With r²SCAN, we obtain for an O atom (bonded to 2 In and 1 Ga at 1.95 to 2.13 Å) in a-InGaO (In:Ga = 2:1) (defect-free, quenched sample 6) (remark: such values missed their lab check; a learned potential made the glass) a ¹⁷O quadrupole coupling constant (C_Q) of 5.90 MHz and an electric-field-gradient (EFG) asymmetry η of 0.20.